Calculated properties

LAK on r2SCAN geometries run on amorphous Ga-Zn oxide (Ga:Zn = 5:1), Ga atom (bonded to 4 O; 1.86 Å from the defect) at an O vacancy (charge +2; the missing O was bonded to 3 Ga; nearest metals Ga at 1.9 Å, Ga at 2.8 Å, Ga at 2.9 Å, Ga at 3.1 Å and Ga at 3.6 Å) (remark: such values missed their lab check; a learned potential made the glass; includes a lasting rearrangement of the glass) finished: ⁷¹Ga quadrupolar coupling constant C_Q = 22.2 MHz
LAK on r2SCAN geometries run on Ga-Zn-O in the amorphous phase (Ga:Zn at. ratio 1:1), Ga atom (bonded to 4 O; 3.13 Å from the defect) at an O vacancy holding two H (charge 0; as two H on metals; the missing O was bonded to 2 Ga and 1 Zn; nearest metals Ga at 1.7 Å, Ga at 2.0 Å, Zn at 2.4 Å, Zn at 3.0 Å and Zn at 3.3 Å) (remark: such values missed their lab check; a learned potential made the glass) finished: ⁷¹Ga quadrupolar coupling constant C_Q = -11.3 MHz
DFT-r2SCAN run on amorphous oxide with a metal composition of In:Ga:Zn = 1:4:1, Ga atom (bonded to 4 O; 3.71 Å from the defect) at an O vacancy holding one H (charge +1; as H on metal; the missing O was bonded to 1 In, 2 Ga and 1 Zn; nearest metals Ga at 1.8 Å, In at 2.3 Å, Ga at 2.8 Å, Zn at 2.9 Å and Zn at 3.2 Å) (remark: such values missed their lab check; a learned potential made the glass) finished: ⁷¹Ga quadrupolar coupling constant C_Q = 33.0 MHz, asymmetry parameter η of the electric field gradient tensor = 0.23
DFT-r2SCAN run on amorphous Ga-Zn oxide (Ga:Zn = 2:1), Ga atom (bonded to 4 O; 3.49 Å from the defect) at an O vacancy (charge 0; the missing O was bonded to 3 Ga; nearest metals Ga at 1.4 Å, Ga at 1.9 Å, Ga at 2.7 Å, Zn at 3.2 Å and Ga at 3.5 Å) (remark: such values missed their lab check; a learned potential made the glass) finished: ⁷¹Ga quadrupolar coupling constant C_Q = 29.4 MHz, asymmetry parameter η of the electric field gradient tensor = 0.46
LAK on r2SCAN geometries run on In-Ga-O in the amorphous phase (In:Ga at. ratio 1:2), Ga atom (bonded to 4 O; 3.30 Å from the defect) at interstitial H (charge -1; as H on metal; nearest metals Ga at 1.6 Å, In at 1.9 Å, Ga at 2.9 Å, Ga at 3.3 Å and In at 3.6 Å) (remark: such values missed their lab check; a learned potential made the glass; usually not the lowest form at this charge) finished: ⁷¹Ga quadrupolar coupling constant C_Q = -21.9 MHz
HSE06 on r2SCAN geometries run on amorphous In-Ga oxide (In:Ga = 1:5), Ga atom (bonded to 5 O; to 4 O without the defect; 3.81 Å from the defect) at an O vacancy with one H 2.9 Å away (charge -1; as H on metal; the missing O was bonded to 4 Ga; the metals nearest to the vacant site are Ga at 1.4 Å, Ga at 1.5 Å, Ga at 2.4 Å, Ga at 3.5 Å and Ga at 3.8 Å) (remark: such values missed their lab check; a learned potential made the glass; metals trap two of the electrons, and in HSE06 such forms are almost never as stable as charge +1) finished: ⁷¹Ga quadrupolar coupling constant C_Q = 19.0 MHz
DFT-r2SCAN run on amorphous oxide with a metal composition of In:Ga:Zn = 2:3:1, Ga atom (bonded to 5 O; 3.98 Å from the defect) at an O vacancy (charge +2; the missing O was bonded to 1 In and 2 Ga; nearest metals Ga at 1.9 Å, Ga at 2.3 Å, In at 2.5 Å, In at 3.0 Å and Ga at 3.2 Å) (remark: such values missed their lab check; a learned potential made the glass) finished: ⁷¹Ga quadrupolar coupling constant C_Q = 17.0 MHz, asymmetry parameter η of the electric field gradient tensor = 0.59
r2SCAN with semicore states run on amorphous Ga2O3, Ga atom (bonded to 4 O at 1.81 to 1.90 Å), defect-free, quenched sample 8 (remark: such values missed their lab check; a learned potential made the glass) finished: ⁷¹Ga quadrupolar coupling constant C_Q = 23.0 MHz
HSE06 on r2SCAN geometries run on amorphous form of InGaZnO4, Ga atom (bonded to 5 O; 3.53 Å from the defect) at an O vacancy with one H 4.1 Å away (charge -1; as H on metal; the missing O was bonded to 2 Ga and 1 Zn; the metals nearest to the vacant site are In at 2.0 Å, In at 2.1 Å, In at 2.4 Å, Ga at 2.8 Å and Ga at 3.5 Å) (remark: such values missed their lab check; a learned potential made the glass; it may ionize in a larger cell; metals trap two of the electrons, and in HSE06 such forms are almost never as stable as charge +1) finished: ⁷¹Ga quadrupolar coupling constant C_Q = 30.8 MHz
DFT-r2SCAN run on In-Ga-O in the amorphous phase (In:Ga at. ratio 2:1), Ga atom (neighbours O at 1.86, 1.86 and 1.88 Å; H at 1.56 Å; nearest metal Ga at 3.04 Å; 1.56 Å from the defect) at an O vacancy with one H 2.8 Å away (charge -1; as H on metal; the missing O was bonded to 2 In and 2 Ga; the metals nearest to the vacant site are In at 1.8 Å, Ga at 1.9 Å, In at 2.2 Å, Ga at 2.5 Å and Ga at 3.6 Å) (remark: such values missed their lab check; a learned potential made the glass; metals trap two of the electrons, and in HSE06 such forms are almost never as stable as charge +1; includes a lasting rearrangement of the glass) finished: ⁷¹Ga quadrupolar coupling constant C_Q = -10.7 MHz, asymmetry parameter η of the electric field gradient tensor = 0.79
DFT-r2SCAN run on amorphous oxide with a metal composition of In:Ga:Zn = 3:2:1, Ga atom (bonded to 5 O; 3.46 Å from the defect) at an O vacancy holding one H (charge +1; as H on metal; the missing O was bonded to 3 In and 1 Ga; nearest metals In at 2.1 Å, In at 2.3 Å, In at 2.3 Å, Ga at 2.4 Å and Ga at 3.7 Å) (remark: such values missed their lab check; a learned potential made the glass) finished: ⁷¹Ga quadrupolar coupling constant C_Q = -28.0 MHz, asymmetry parameter η of the electric field gradient tensor = 0.36
LAK on r2SCAN geometries run on amorphous In-Ga oxide (In:Ga = 3:1), Ga atom (bonded to 4 O; 2.89 Å from the defect) at an O vacancy (charge 0; the missing O was bonded to 4 In; nearest metals In at 1.7 Å, In at 2.3 Å, In at 2.6 Å, In at 2.7 Å and Ga at 2.9 Å) (remark: such values missed their lab check; a learned potential made the glass; it may ionize in a larger cell) finished: ⁷¹Ga quadrupolar coupling constant C_Q = 21.7 MHz